First-principles data

formula; space group; system; functional; remark; surface energy σ [J/m^2]
lithium gadolinium oxide (LiGdO2); Pnma; (100) surface plane, 11.3 Å slab; SevenNet-0 (machine-learned potential); -; 1.12
Cu3Au-type Pt3Sn; -; (111) surface plane, 11.6 Å slab; PBEsol; -; 1.49
intermetallic La4CuZn; P4/mmm; (110) surface plane, 10.5 Å slab; vdW-DF3-opt1; doubtful: it includes the strain energy of another functional's geometry; 0.91
intermetallic Mg4YPt2; P42/mnm; (001) surface plane, 11.1 Å slab; PET-OMAD-S (machine-learned potential); -; 1.05
beryllium cadmium zinc sulfide (BeCd2ZnS4); R3m; (11-20) surface plane, 7.7 Å slab; PBEsol; -; 0.31
ScCuSe2; P3m1; (11-20) surface, 15.5 Å film; r2SCAN+SOC; doubtful: it includes the strain energy of another functional's geometry; 0.59
ordered Rb0.5Li0.5Cl; P4/nmm; (100) surface plane, 9.4 Å slab; r2SCAN+rVV10; -; 0.29
Nb3Ru; Cmcm; (001) surface, 9.0 Å film; SevenNet-0 (machine-learned potential); -; 2.10
Ag2Cu3Al2; C2/m; (001) surface, 20.8 Å film; vdW-DF2; doubtful: it includes the strain energy of another functional's geometry; 0.56
intermetallic RuNi8; I4/mmm; (100) surface plane, 11.2 Å slab; PBEsol; -; 2.63
niobium vanadium carbide (NbV2C); Cmcm; (010) surface plane, 4.4 Å slab; optB88-vdW; doubtful: it includes the strain energy of another functional's geometry; 2.89
intermetallic Ca4Pt3; R-3m; (0001) surface plane, 7.9 Å slab; r2SCAN; -; 0.57
zinc tungsten oxide (ZnWO4); P21/c; (010) surface plane, 9.3 Å slab; PBEsol; -; 0.16
Zn2GaPN4; I-4; (100) surface, 4.5 Å film; LDA; doubtful: it includes the strain energy of another functional's geometry; 2.59
LaRhSn3; I4mm; (100) surface, 9.5 Å film; optPBE-vdW; doubtful: it includes the strain energy of another functional's geometry; 0.77
intermetallic IrNi; I41/amd; (001) surface plane, 7.5 Å slab; LDA; doubtful: it includes the strain energy of another functional's geometry; 3.87
TaNb9; P4/mmm; (101) surface, 9.6 Å film; AM05; doubtful: it includes the strain energy of another functional's geometry; 2.74
magnesium hafnium tantalum nitride (Mg3Hf2TaN6); C2/m; (100) surface plane, 19.9 Å slab; r2SCAN+SOC; doubtful: it includes the strain energy of another functional's geometry; 1.34
lanthanum cobalt antimonide (La3Co3Sb); P63/m; (0001) surface plane, 10.6 Å slab; HSE06; doubtful: it includes the strain energy of another functional's geometry; 1.24
cesium gold manganese bromide (Cs2AuMnBr6); I4/mmm; (100) surface plane, 11.6 Å slab; HISS; doubtful: it includes the strain energy of another functional's geometry; 0.09
Mg3BN3; P63/m; (0001) surface plane, 6.7 Å slab; PBEsol; -; 0.78
intermetallic Y6PtZn5; Cmmm; (010) surface plane, 14.9 Å slab; r2SCAN+SOC; doubtful: it includes the strain energy of another functional's geometry; 1.17
strontium manganese germanide (SrMnGe); P4/nmm; (100) surface plane, 9.9 Å slab; PBEsol; -; 1.03
intermetallic NbCo4Al5; P4/mmm; (110) surface plane, 6.0 Å slab; r2SCAN; -; 2.38